Computed values

1. tetragonal (P42/nmc) ZrO2 with Al on 12.5% of the cation sites, Ge on 6.25% of the cation sites and compensating vacancies on 3.12% of the O sites, stress-free, one quasi-random Zr26Al4Ge2O62 cell: LDA (remark: the same calculation in r2SCAN+rVV10 missed its lab check; the polar phase is strongly distorted; the tetragonal cell is distorted, and is tetragonal only on average) energy relative to the polar orthorhombic Pca2_1 phase -119.4 meV per formula unit
2. antipolar orthorhombic (Pbca) ZrO2 with Gd on 6.25% of the cation sites and F on 3.12% of the anion sites, stress-free, one quasi-random Zr30Gd2O62F2 cell: LDA (remark: not checked against measurements) energy relative to the polar orthorhombic Pca2_1 phase -10.7 meV per formula unit
3. B-doped m-ZrO2 (P21/c), 6.25 cat% B, with 1.56% compensating O vacancies, stress-free, Zr30B2O63 SQS supercell, one configuration: r2SCAN (remark: not checked against measurements) energy relative to the polar orthorhombic Pca2_1 phase -61.6 meV per formula unit
4. monoclinic (P21/c) ZrO2 with Si on 12.5% of the cation sites, with the dopants filling adjacent cation planes in turn, normal to the polar phase's a axis, stress-free, Zr28Si4O64 cell: r²SCAN+rVV10 (remark: not checked against measurements) energy relative to the polar orthorhombic Pca2_1 phase -15.2 meV per formula unit
5. tetragonal P42/nmc phase of Hf0.5Zr0.5O2 with W substituting on 12.5% of the cation sublattice, charge-balanced by vacancies on 6.25% of the cation sites, stress-free, Zr14Hf12W4O64 SQS supercell, one configuration: r2SCAN (remark: the same calculation in r2SCAN+rVV10 missed its lab check; the polar phase is strongly distorted; the tetragonal cell is distorted, and is tetragonal only on average) energy relative to the polar orthorhombic Pca2_1 phase 9.5 meV per formula unit
6. antipolar orthorhombic (Pbca) HfO2 with Sr on 6.25% of the cation sites and compensating vacancies on 3.12% of the O sites, with the dopants filling adjacent cation planes in turn, normal to the polar phase's b axis, unstrained Hf30Sr2O62 supercell: HSE06 on r²SCAN+rVV10 geometries (remark: not checked against measurements) energy relative to the polar orthorhombic Pca2_1 phase -20.3 meV per formula unit
7. Hf0.25Zr0.75O2 in the orthorhombic Pbcn structure, stress-free, Zr24Hf8O64 SQS supercell, one configuration: PBEsol (remark: not checked against measurements) energy relative to the polar orthorhombic Pca2_1 phase 96.2 meV per formula unit
8. antipolar orthorhombic (Pbca) HfO2 with Y on 6.25% of the cation sites and Nb on 6.25% of the cation sites, stress-free, one quasi-random Hf28Y2Nb2O64 cell: HSE06 on r²SCAN+rVV10 geometries (remark: not checked against measurements) energy relative to the polar orthorhombic Pca2_1 phase -11.2 meV per formula unit
9. antipolar Pbca phase of HfO2 with Gd and Nb substituted on 3.12% and 3.12% of the cation sites, respectively, stress-free, Hf30GdNbO64 SQS supercell, one configuration: LDA (remark: not checked against measurements) energy relative to the polar orthorhombic Pca2_1 phase -18.9 meV per formula unit
10. P42/nmc tetragonal ZrO2 containing 6.25% scandium and 6.25% tantalum on the metal sites, stress-free, Zr28Sc2Ta2O64 SQS supercell, one configuration: r2SCAN (remark: the same calculation in r2SCAN+rVV10 missed its lab check) energy relative to the polar orthorhombic Pca2_1 phase 35.0 meV per formula unit
11. Pbca ZrO2 doped with 3.12% Sn on the cation sublattice plus 1.56% uncompensated vacancies on the O sublattice, stress-free, Zr31SnO63 SQS supercell, one configuration: PBEsol (remark: not checked against measurements) energy relative to the polar orthorhombic Pca2_1 phase -6.6 meV per formula unit
12. m-phase ZrO2 (P21/c), Al dopant at 6.25% of cation sites, O vacancies at 1.56% (charge-compensating) and 3.12% (uncompensated) of O sites, stress-free, Zr30Al2O61 SQS supercell, one configuration: LDA (remark: not checked against measurements) energy relative to the polar orthorhombic Pca2_1 phase 2.0 meV per formula unit
13. t-HfO2 (space group P42/nmc) co-doped with 6.25% Al and 6.25% Y on cation sites plus 3.12% compensating V_O per O site, stress-free, Hf28Al2Y2O62 SQS supercell, one configuration: PBEsol (remark: the same calculation in r2SCAN+rVV10 missed its lab check; the polar phase is strongly distorted; the tetragonal cell is distorted, and is tetragonal only on average) energy relative to the polar orthorhombic Pca2_1 phase -39.6 meV per formula unit
14. t-Hf0.5Zr0.5O2 (space group P42/nmc) co-doped with 6.25% Gd and 3.12% Ti on cation sites plus 1.56% compensating V_O per O site, stress-free, Zr15Hf14Gd2TiO63 SQS supercell, one configuration: LDA (remark: the same calculation in r2SCAN+rVV10 missed its lab check) energy relative to the polar orthorhombic Pca2_1 phase -10.1 meV per formula unit
15. Pbca ZrO2 with 12.5% Mo on the cation sublattice and 6.25% of the cation sites left vacant for charge compensation, stress-free, Zr26Mo4O64 SQS supercell, one configuration: r2SCAN (remark: not checked against measurements) energy relative to the polar orthorhombic Pca2_1 phase 30.5 meV per formula unit
16. Hf0.5Zr0.5O2, tetragonal, S.G. P42/nmc, 12.5% of cation sites occupied by Sn, stress-free, Hf14Zr14Sn4O64 SQS supercell, one configuration: PBEsol (remark: the same calculation in r2SCAN+rVV10 missed its lab check) energy relative to the polar orthorhombic Pca2_1 phase 40.4 meV per formula unit